Computed values

SnTi₃ (Pm3̄m), -0.8% biaxial strain in the (001) plane by BEEF-vdW -> frequency of the lowest Γ-point optical mode (negative values denote imaginary frequencies) 150.5 1/cm
Ba2Cd2Au4ZnAg (C222) by HSE (remark: doubtful) -> formation energy referenced to the I4̄m2 phases of BaCdAu₂Ag and BaCdAu₂Zn -13.18 meV per atom
B₂S₆SiSr (P1) by MACE-MPA-0 (machine-learned potential) -> GH 25.05 GPa, E_VRH 64.17 GPa, Hill-averaged Poisson ratio 0.281, polycrystalline longitudinal sound velocity 5.306 km/s, polycrystalline transverse sound velocity 2.930 km/s, elastic-constant Debye temperature TD 365.8 K
InRhRuSn (F4̄3m) by HISS -> frequency of the lowest Γ-point optical mode (negative values denote imaginary frequencies) 167.6 1/cm
Ga8TeSe7 (P3m1), +0.75% uniaxial strain along [11-20] by B3LYP+SOC -> calculated minimum vertical band gap 1.385 eV
AuTa (P4/mmm), on the lattice of TaPt by HSE -> calculated electronic band gap 0.00 eV
ordered Ba₀.₅Sr₀.₅F (R3̄m) by r²SCAN-L -> V/N 28.1 Å3/atom
GaIn₃P₃Sb (R3m), +3% uniaxial strain along [1-100] by GGA-PBEsol -> strain energy 6.191 meV per atom, axial stress under uniaxial loading (tensile positive) 2.572 GPa
Ba₂GaNbO₆ (Fm3̄m) by LDA -> calculated electronic band gap 3.23 eV
indium(III) arsenate (C222₁) by r²SCAN -> mass density 4.747 g/cm3, avg. NN distance rNN 1.753 angstrom, length of lattice vector a 6.028 angstrom, b-axis lattice constant 7.405 angstrom, unit-cell parameter c 7.955 angstrom, mean In–neighbor distance (4 nearest neighbors) 2.072 angstrom
Al₃As₄In₃N₂ (P3m1) by r²SCAN -> enthalpy of formation -0.33 eV/atom
GeK₂MgTe₄ (I4̄2m) by r²SCAN -> V/N 33.6 Å3/atom